When an O atom (bonded to 1 In, 1 Ga and 1 Zn; 2.91 Å from the defect) at an O vacancy holding one H (charge -1; as H on metal; the missing O was bonded to 4 Zn; nearest metals Zn at 1.8 Å, Zn at 1.9 Å, Zn at 2.1 Å, Zn at 2.1 Å and Ga at 3.5 Å) in non-crystalline In–Ga–Zn oxide with [In]:[Ga]:[Zn] = 5:1:6 is calculated with r2SCAN (remark: such values missed their lab check; a learned potential made the glass; it may ionize in a larger cell; metals trap two of the electrons, and in HSE06 such forms are almost never as stable as charge +1), the ¹⁷O C_Q is 5.54 MHz and the EFG asymmetry parameter η is 0.18.

We ran HSE06//r2SCAN+rVV10 on the reaction HCl(g) → HCl(surface, split or whole) on GaN(10-10), with one OH on each top Ga and one H on each top N, after adsorbing 4.1 HCl per nm² (0.99 nm² cell) (remark: not checked against measurements; a rebuilt layer, which a real surface needn't reach) and found that its mean differential reaction energy over the range from zero to this coverage is -0.97 eV and its incremental reaction energy, averaged from 2.0 per nm² up to this coverage is -1.00 eV.

We ran RPBE on Be at a substitutional site in Nb (remark: the same calculation in PBEsol missed its lab check) and found that its Ω_rel is -7.5 Å³, its strain derivative of the formation energy under tensile biaxial strain in the (110) plane is 40 meV/% and its strain coefficient of the formation energy for uniaxial stress along [100], tension positive is 23 meV/%.

When the etch step *Mg + *OH + HCl(g) + H2O(g) → *Mg-Cl + H2O(g) + H2O(g) (HCl turning OH into H2O, with H2O as the proton's relay) on hydroxylated MgO(111) surface carrying 13.1 bridging OH groups per nm² (cell area 0.91 nm²) is calculated with HSE06-D3(BJ)//r2SCAN+rVV10, the calculated E_gap (thin slab, incl. surface states, before reaction) is 3.84 eV, the slab HOMO energy vs. vacuum before the reaction step is -4.51 eV, the slab LUMO energy vs. vacuum before the reaction step is -0.67 eV, the calculated thin-slab band gap including surface states after the reaction step and removal of any gaseous product is 3.80 eV, the highest occupied energy level of the slab relative to vacuum after the reaction step and removal of any gaseous product is -5.51 eV and the vacuum-referenced energy of the slab's lowest unoccupied state after reaction and desorption of any volatile product is -1.71 eV.

We ran r2SCAN on HSE06 geometries on the W–F complex (W_Hf–F_O) in HfZrO4 in No. 7 (polar orthorhombic phase, Hf and Zr in alternate (001) planes, charge 0, spin 3/2, on the O site with 2 Hf and 1 Zr at a mean 2.11 Å, about C1 symmetry, nucleus: O with 1 Hf at 2.04 Å and 2 Zr at 2.04 to 2.15 Å, 2.8 Å from the atom with the most spin) (remark: in a test radical the isotropic part was over 25% off the all-electron value) and found that its a_iso(¹⁷O) is -10.8 MHz and its axial component of the ¹⁷O hyperfine tensor, (A∥ − A_iso)/2 is -1.11 MHz.

We ran harmonic transition-state theory on rev-vdW-DF2 on the elementary step BHBr2* + * → BBr2* + H* on Mo(111) (remark: this method missed its lab check on barriers; only an estimate, as no saddle converged; further bonds break past the saddle) and found that its log10 kb (s⁻¹ per site, unit coverages) at 300 °C is 10.3.

We ran collision theory for hard spheres 5 Å across on the exchange reaction ScBr3(g) + TiCl4(g) → ScBr2Cl(g) + TiBrCl3(g) (remark: not checked against measurements; no saddle was found, and the real rate may be far lower) and found that its upper-bound log₁₀[k∞(100 °C)/(cm³ molec⁻¹ s⁻¹)] is -9.7, its upper-bound log₁₀[k∞(200 °C)/(cm³ molec⁻¹ s⁻¹)] is -9.7, its upper-bound log₁₀[k∞(300 °C)/(cm³ molec⁻¹ s⁻¹)] is -9.6 and its upper-bound log₁₀[k∞(400 °C)/(cm³ molec⁻¹ s⁻¹)] is -9.6.

When ordered La-for-Cu substitution (1 per 16 Cu sites) in Cu in No. 225 (neutral Cu15La cell of space group Im-3m, uniaxial tension along [110], other stress components relaxed) is calculated with RPBE (remark: so low a stress is rough, and there may be a later peak; past the peak, where the crystal may have given way), the tensile stress (true) at 4.7% extension is 1.35 GPa.

When Cu on the Si sublattice at the C-terminated core of the Frank partial dislocation of vacancy character in hexagonal SiC in No. 186 (4H polytype, b = 1/4[0001], u = ⟨11-20⟩, stacking-fault plane (0001), lowest-energy core model found, linear defect density 1 per 12.3 Å) is calculated with HSE06 on r2SCAN geometries (remark: the same calculation in r2SCAN missed its lab check in Si; the clean core has a lower form, which was corrected for; the core shifts or is rebuilt, so it depends on the defects' spacing), the dislocation binding energy for a Fermi level 0.74 eV above the valence band maximum, positive if attractive is 3.89 eV and the dislocation binding energy for a Fermi level 2.27 eV above the valence band maximum, positive if attractive is 2.50 eV.

When CH3NC* dissociation to CH2NC* + H* on the RuAl(110) surface exposing both Al and Ru is calculated with RPBE//rev-vdW-DF2 (remark: not checked against measurements), the reaction energy at infinite separation of the adsorbed species is 0.29 eV.

We ran ωB97X-D3(BJ) on gaseous Zr(GeH2Cl)Cl3 and found that its μ is 2.78 D.

When the third transition state in the aqueous oxidation of the Si-P bond of SiH2(OH)-PH2 (a cluster model of phosphorus-doped silicon) by H2SO5 (3 further explicit waters, etchant at 1 mol/L, its parts already together, multistep oxidation; at this point: Si-O forms and H transfer) is calculated with B3LYP-D4/C-PCM, the Si(central)–P(leaving) bond length is 2.300 Å, the modulus of the imaginary frequency ωi is 648 cm^-1, the Si···O distance for the bond being formed is 1.996 Å and the angle between the forming bond and the leaving-group bond is 86 deg.

We ran rev-vdW-DF2 on TaI on Al-terminated Al3Ta(110) with 9.3 C atoms per nm² preadsorbed (supercell area of 1.4 nm²) (remark: the surface itself rearranges; the layer rearranges into a lower form than its reference; the layer has a lower arrangement that the search missed; the search may have missed a lower arrangement of the layer; may include a further rebuilding of the surface) and found that its minimum adsorbate–surface Ta–Al distance is 2.69 Å, its d_min(Ta_ads-Ta_surf) is 3.01 Å, its minimum adsorbate–surface I–Al distance is 2.97 Å and its internal Ta-I bond length of the adsorbate is 2.79 Å.

We ran r2SCAN+rVV10 on the reaction In(N2H4)* + 3 F* → In vacancy + InF3(N2H4)(g) at a top In atom (originally bonded to 3 O and 3 F) on fluorinated (111)-oriented slab of bixbyite In2O3 with 3.4 × 10¹⁴ fluorine atoms per cm² (1.78 nm² supercell) (remark: not checked against measurements; a state may be metastable) and found that its desorption energy of the etching product is 6.02 eV.

When Cl on O's site next to Sr on Zr's site in monoclinic ZrO2 in P21/c (charge -2, spin 1/2, on the O site with 3 Zr at a mean 2.09 Å, about C1 symmetry, nucleus: Zr with 7 O at 2.06 to 2.30 Å, 3.09 Å from the atom with the most spin) is calculated with PBEsol on HSE06 geometries (remark: not checked against measurements), the quadrupole interaction constant eQV_zz/h for zirconium-91 is 14.7 MHz.

When an ordered monolayer of the thiol C8H18S (R-SH → RS* + H*, R = octyl, H* on a surface anion) on clean β-Ga2O3 (010) surface (Γ = 1.46 molecules nm⁻², 1/cell) is calculated with optB88-vdW on rev-vdW-DF2 geometries (remark: this kind of calculation missed its lab check; such changes were mostly too negative), the work function change upon coating (vacuum level shift, no band bending) is -1.32 eV.

When the reaction Si-O + CH3OH → Si-OCH3 + H-O of one molecule with one Si-O bond in borophosphosilicate glass (BPSG) with 3 B and 2 P atoms per 14 Si atoms (Si28B6P4O75 cell) (one 1.62 Å bond taken as typical, in a 143° Si–O–Si linkage with 4 O on the attacked Si and 2 Si on the leaving-group O, reactant state with the molecule nearby) is calculated with r2SCAN+rVV10 (remark: the glass is a bond-switching model), the internuclear distance r between the attacked silicon and the leaving oxygen is 1.62 Å, the distance between the attacked Si and the O of the molecule is 2.97 Å, the O(molecule)–H(transferred) distance is 0.97 Å and the O···H distance (leaving atom to transferred atom) is 3.06 Å.

We ran r2SCAN on a Zn atom (bonded to 4 O; 2.50 Å from the defect) at two interstitial H from a split H2 (charge 0; as one H on metal and a hydroxyl; the metals nearest to either H are In at 1.9 Å, Zn at 2.4 Å, Zn at 2.4 Å, Zn at 2.5 Å and Zn at 2.5 Å) in non-crystalline In–Ga–Zn oxide with [In]:[Ga]:[Zn] = 2:1:2 (remark: not checked against measurements; a learned potential made the glass; with the core hole its sign may differ) and found that its ΔEB(Zn 1s, initial state) with respect to the pristine-film Zn average is 0.52 eV and its initial-state Zn 1s core-level binding energy shift relative to the same atom in the defect-free structure is 0.41 eV.

When gaseous ZrH(iPr)3 (name: hydridotriisopropylzirconium) is calculated with ωB97M-V//ωB97X-D3(BJ), the weight of Zr-centered 4d orbitals in the rearranged anion's excess-electron orbital is 87 %, the weight of H-centered 1s orbitals in the rearranged anion's excess-electron orbital is 6 %, the added-electron MO fraction not in occupied free-atom subshells, rearranged anion is 4 % and the excess-electron orbital RMS radius, rearranged anion is 1.7 Å.

We ran HSE06 on an O vacancy near the interface of SiO2 on Ge(001) (0.7 Å into the amorphous SiO2 from interface 2, at a site bonded to 1 Ge + 1 Si) (remark: one site in one model) and found that its integrated spin density in charge state +1 is 1 Bohr magnetons, its smallest Si-Ge spacing across the vacancy for defect charge +1 is 3.84 Å and its max. Hirshfeld spin per atom (Ge, q = +1) is 0.47 Bohr magnetons.

We ran RPBE//rev-vdW-DF2 on adsorbed layer of F atoms on Rh(100) (supercell area of 1.16 nm²) and found that its integral formation energy per adsorbate at 0.9 nm⁻², referred to gaseous F2 is -2.54 eV, its integral formation energy per adsorbate at 2.6 nm⁻², referred to gaseous F2 is -2.52 eV, its integral formation energy per adsorbate at 5.2 nm⁻², referred to gaseous F2 is -2.48 eV, its integral formation energy per adsorbate at 7.7 nm⁻², referred to gaseous F2 is -2.41 eV, its integral formation energy per adsorbate at 10.3 nm⁻², referred to gaseous F2 is -2.28 eV and its integral formation energy per adsorbate at 13.8 nm⁻², referred to gaseous F2 is -2.11 eV.

When diffusion of the interstitial C along the coincidence interface of NiAl(110) with O-terminated α-quartz SiO2(0001) (15:8 coincidence cell, rotation angle 30°, SiO2 strained by 2.9% and 0.8%) is calculated with RPBE (remark: the same calculation in r2SCAN missed its lab check; an idealized interface; some host atoms leave their sites in the lowest form), the energy barrier to migration along [001] is 1.52 eV, the energy barrier to migration along [1-10] is 1.52 eV, the lowest-direction migration energy relative to bulk is 1.11 eV and the migration barrier in the easiest direction minus the bulk's, plus the segregation energy is -1.22 eV.

When W(NtBu)2(NMe2)2 adsorbed on bare In0.5Ga0.5As(110) (molecular adsorbate, areal density 0.51 nm⁻²) is calculated with r2SCAN+rVV10 (remark: the alloy is an ordered stand-in), the net QTAIM charge of the adsorbate is 0.04 e and the vacuum-level change caused by the adsorbate is -1.05 eV.

We ran PBEsol on the band of the O-H stretch of hydrogen-bonded OH bonded to Ga and In (the higher in wavenumber of 2 such; one mode per cell) at the reacting site after the step O-H* + MoO2Cl2 → O-MoO2Cl* + HCl on amorphous InGaZnO4 with 6.9 OH per nm² (1.2 nm² cell) (remark: such values missed their lab check in r2SCAN+rVV10; one small patch, and a learned potential made the glass; the product may have lower forms) and found that its harmonic vibrational frequency is 3163 cm^-1.

When one He atom in BSG (Si30B8O72, B:Si = 4:15) (most favorable site in one cell, center to nearest glass atom 3.09 Å before insertion, shortest contact after insertion 3.10 Å for He–O) is calculated with r2SCAN on r2SCAN+rVV10 geometries (remark: not checked against measurements; the glass is a bond-switching model), the incorporation energy relative to the isolated gas species (negative if bound) is -0.01 eV.

When gaseous Ho2C30H54O12, the dimer of Ho(O2CtBu)3 (from the crystal with space group P63/m, an ordered model of a disordered crystal) is calculated with rev-vdW-DF2, the μ is 2.98 D and the lowest harmonic vibrational wavenumber is 9 cm^-1.

We ran TASK on near-interfacial V_O in an amorphous ZrO2/SiO2 bilayer, both layers amorphous (site in the amorphous SiO2 film, 0.3 Å off interface 2, bonds to 1 silicon and 2 zirconium) (remark: one site in one model; a metastable level in HSE06; the same calculation in HSE06 missed its lab check) and found that its thermodynamic transition level ε(+1/0) relative to the valence band maximum of amorphous ZrO2 is 2.73 eV.

When an Ir dopant on a Zn site in ZnO (spin state with total moment 2 μB for defect charge +1 and 3 μB for defect charge 0) is calculated with HISS (remark: a lower electronic state was found; from an extrapolated curve; such values missed their lab check), the ΔE_rel at q = 0, initial geometry q = +1 is 2.35 eV.

When the aqueous cleavage of the Si-N bond of Si(NH2)3-NH2 (a cluster model of silicon nitride) by HF2⁻ (no further explicit waters, etchant at 1 mol/L, an alternative to the lowest path found, associative path) is calculated with ωB97M-V/C-PCM//B3LYP-D4 (remark: this method missed its lab check; with so few waters the barrier may be far off; ωB97M-V's Si-N barriers are far below those from measured etch rates), the Gibbs free energy barrier at 25 °C (largest rise from the reactants or any preceding minimum) is 74.0 kJ/mol.

We ran rev-vdW-DF2 on Ti(C6H6)2 adsorbed on the Ti-precovered Si-terminated C54-TiSi2(111) surface (17.6 Ti/nm²) (supercell area of 1.82 nm²) (remark: it may split as it lands) and found that its d_min(Ti_ads-Ti_surf) is 2.81 Å, its minimum adsorbate–surface C–Ti distance is 2.17 Å, its minimum adsorbate–surface H–Ti distance is 1.92 Å, its longest titanium-carbon bond length in the adsorbate is 2.36 Å, its longest carbon-carbon bond length in the adsorbate is 1.53 Å and its longest carbon-hydrogen bond length in the adsorbate is 1.19 Å.

We ran r2SCAN+rVV10 on the etch step *TiBr2 + *Br → TiBr3(g) (the Ti is an adatom, and takes Br from the terrace) on (0001) surface of titanium carrying 3.4 Br per nm² on the terrace (1.19 nm² supercell) (remark: not checked against measurements; r2SCAN+rVV10's magnetism here may be an artefact) and found that its ΔEr for forming the adsorbed products, before they desorb is 0.11 eV.

We ran HSE06 on r2SCAN geometries on an O atom (of a hydroxyl; neighbours In at 2.14 Å (which has 5 O), In at 2.20 Å (6 O); H at 1.001 Å; 1.0 Å from the defect) at interstitial H (charge -1; as a hydroxyl; nearest metals Ga at 2.3 Å, In at 2.3 Å, In at 2.6 Å, In at 2.9 Å and Ga at 2.9 Å) in non-crystalline In–Ga–Zn oxide with [In]:[Ga]:[Zn] = 3:2:1 (remark: such values missed their lab check; a learned potential made the glass; it may ionize in a larger cell; metals trap two of the electrons, and in HSE06 such forms are almost never as stable as charge +1) and found that its ¹⁷O C_Q is 5.36 MHz and its EFG asymmetry parameter η is 0.21.